Calculated properties

* Lu2ScF9 in R-3: GGA-PBEsol isotropic aggregate VP 5.097 km/s, aggregate shear-wave velocity VS 2.736 km/s, elastic Debye temperature θD 385.6 K
* cubic CuIn₄ in Pm-3m, no. 221: PET-OMat-S (machine-learned potential) isotropic aggregate VP 2.646 km/s, aggregate shear-wave velocity VS 1.000 km/s, elastic Debye temperature θD 112.4 K
* NaAg3ZrSe4 in P-43m: PET-OMAD-S (machine-learned potential) isotropic aggregate VP 2.954 km/s, aggregate shear-wave velocity VS 1.271 km/s, elastic Debye temperature θD 142.8 K
* cubic Ba₂ScTiO₆ in Fm-3m, no. 225: PET-OMAD-S (machine-learned potential) isotropic aggregate VP 6.634 km/s, aggregate shear-wave velocity VS 3.772 km/s, elastic Debye temperature θD 525.7 K
* monoclinic ordered Ba₀.₅Ca₀.₅Mg₂SbBi in Cm, no. 8: GGA-PBEsol isotropic aggregate VP 3.734 km/s, aggregate shear-wave velocity VS 2.185 km/s, elastic Debye temperature θD 230.4 K
* orthorhombic BaIrRh in Imma, no. 74: GGA-PBEsol isotropic aggregate VP 3.890 km/s, aggregate shear-wave velocity VS 1.800 km/s, elastic Debye temperature θD 223.9 K
* monoclinic ordered Ta₀.₅Nb₀.₅Pt in C2/m, no. 12: GGA-PBEsol isotropic aggregate VP 4.948 km/s, aggregate shear-wave velocity VS 2.648 km/s, elastic Debye temperature θD 350.0 K
* orthorhombic NbRuMo₄ in Cmmm, no. 65: GGA-PBEsol isotropic aggregate VP 6.303 km/s, aggregate shear-wave velocity VS 3.245 km/s, elastic Debye temperature θD 435.3 K
* cubic ZrGa₇ in Fm-3m, no. 225: PET-MAD-S 1.6 (machine-learned potential) isotropic aggregate VP 4.203 km/s, aggregate shear-wave velocity VS 2.075 km/s, elastic Debye temperature θD 267.6 K
* cubic Ca₃MgTe₄ in Pm-3m, no. 221: GGA-PBEsol isotropic aggregate VP 4.117 km/s, aggregate shear-wave velocity VS 2.393 km/s, elastic Debye temperature θD 254.3 K
* monoclinic Cs₂BrClF₄ in P2/m, no. 10: GGA-PBEsol isotropic aggregate VP 2.143 km/s, aggregate shear-wave velocity VS 0.983 km/s, elastic Debye temperature θD 110.2 K
* orthorhombic Pt₄AgTiCu₄ in Pmmm, no. 47: GGA-PBEsol isotropic aggregate VP 4.537 km/s, aggregate shear-wave velocity VS 2.214 km/s, elastic Debye temperature θD 309.1 K
* monoclinic ordered Sn₀.₂₅Si₀.₃₇₅Ge₀.₃₇₅ in Pm, no. 6: GFN1-xTB (tight binding) isotropic aggregate VP 5.011 km/s, aggregate shear-wave velocity VS 2.528 km/s, elastic Debye temperature θD 288.3 K
* IrGe2 in Fm-3m: PET-OMat-S (machine-learned potential) isotropic aggregate VP 3.888 km/s, aggregate shear-wave velocity VS 0.921 km/s, elastic Debye temperature θD 119.9 K
* rhombohedral NbAgCoNi₃ in R3m, no. 160: GGA-PBEsol isotropic aggregate VP 6.119 km/s, aggregate shear-wave velocity VS 3.297 km/s, elastic Debye temperature θD 475.8 K
* monoclinic Ta₂TiN₃ in Cm, no. 8: GGA-PBEsol isotropic aggregate VP 7.176 km/s, aggregate shear-wave velocity VS 4.278 km/s, elastic Debye temperature θD 648.6 K
* monoclinic ordered Sn₀.₃₇₅Ge₀.₂₅Si₀.₃₇₅ in Cm, no. 8: GGA-PBEsol isotropic aggregate VP 4.877 km/s, aggregate shear-wave velocity VS 2.822 km/s, elastic Debye temperature θD 315.4 K
* Sr3Ca3Pt3AgAu2 in C2: GGA-PBEsol isotropic aggregate VP 3.232 km/s, aggregate shear-wave velocity VS 1.704 km/s, elastic Debye temperature θD 193.4 K
* Mg2CoZn2Cu in C2/m: GGA-PBEsol isotropic aggregate VP 5.473 km/s, aggregate shear-wave velocity VS 3.044 km/s, elastic Debye temperature θD 416.2 K
* monoclinic B₄N₃P in Cm, no. 8: GGA-PBEsol isotropic aggregate VP 13.89 km/s, aggregate shear-wave velocity VS 8.926 km/s, elastic Debye temperature θD 1510 K
* cubic La₆Al₂NO in Fm-3m, no. 225: GGA-PBEsol isotropic aggregate VP 4.606 km/s, aggregate shear-wave velocity VS 2.647 km/s, elastic Debye temperature θD 299.6 K
* cubic ordered Mg₀.₂₅Hg₀.₇₅Te in P-43m, no. 215: PET-OMAD-S (machine-learned potential) isotropic aggregate VP 2.616 km/s, aggregate shear-wave velocity VS 1.084 km/s, elastic Debye temperature θD 112.4 K
* monoclinic Gd₃YO₄F₄ in Cm, no. 8: GGA-PBEsol isotropic aggregate VP 5.556 km/s, aggregate shear-wave velocity VS 2.962 km/s, elastic Debye temperature θD 414.7 K
* orthorhombic YRuO₃ in Pnma, no. 62: r²SCAN isotropic aggregate VP 6.544 km/s, aggregate shear-wave velocity VS 3.172 km/s, elastic Debye temperature θD 471.1 K
* orthorhombic Ni₅Tl in Cmmm, no. 65: GGA-PBEsol isotropic aggregate VP 4.898 km/s, aggregate shear-wave velocity VS 2.400 km/s, elastic Debye temperature θD 350.0 K
* cubic Pt₇Zn in Fm-3m, no. 225: PET-OMat-S (machine-learned potential) isotropic aggregate VP 3.834 km/s, aggregate shear-wave velocity VS 1.642 km/s, elastic Debye temperature θD 222.1 K
* tetragonal ordered W₀.₅Mo₀.₅Pt in I4/mmm, no. 139: GGA-PBEsol isotropic aggregate VP 5.341 km/s, aggregate shear-wave velocity VS 2.951 km/s, elastic Debye temperature θD 397.1 K
* Ga3PAsSb in Cm: GGA-PBEsol isotropic aggregate VP 4.861 km/s, aggregate shear-wave velocity VS 2.828 km/s, elastic Debye temperature θD 325.8 K
* CaAgGa2Si in Imm2: GGA-PBEsol isotropic aggregate VP 4.694 km/s, aggregate shear-wave velocity VS 2.584 km/s, elastic Debye temperature θD 322.0 K
* orthorhombic Sr₃HfTi₂Pt₆ in Cmmm, no. 65: GGA-PBEsol isotropic aggregate VP 3.626 km/s, aggregate shear-wave velocity VS 1.784 km/s, elastic Debye temperature θD 220.4 K
* cubic TiAuAl in F-43m, no. 216: PET-MAD-S 1.6 (machine-learned potential) isotropic aggregate VP 4.763 km/s, aggregate shear-wave velocity VS 2.223 km/s, elastic Debye temperature θD 280.8 K
* tetragonal MnCo₂Pd in P4mm, no. 99: r²SCAN (remark: doubtful: it relaxed to a cell whose proportions differ from the given one's by over 8%) isotropic aggregate VP 5.157 km/s, aggregate shear-wave velocity VS 2.643 km/s, elastic Debye temperature θD 375.2 K